Calculated properties

Task: estimate the r²SCAN result for amorphous Si45Y39Al8Sc8 oxide (remark: a learned potential made the glass).
Answer: energy of formation -3.350 eV/atom

Q: What does r²SCAN+rVV10 give for amorphous Si44Al33Ca23 oxynitride with 50% N (remark: a learned potential made the glass)?
A: The mass density ρ$_{m}$ is 2.956 g/cm3, the Young's modulus is 146.877 GPa, the average cation coordination number is 4.604, the average bond distance is 1.990 angstrom and the formation energy E$_{f}$ is -2.190 eV/atom.

Task: estimate the r²SCAN with HSE06's shift result for a-LaTiAlO$_{x}$ (La:Ti:Al = 51:32:17) (remark: a learned potential made the glass).
Answer: calculated Tauc optical gap 4.628 eV and refractive index at 633 nm 2.074

Task: estimate the r²SCAN result for amorphous Si61Ti25Al8Zr6 oxide (remark: a learned potential made the glass).
Answer: low-frequency dielectric constant 7.309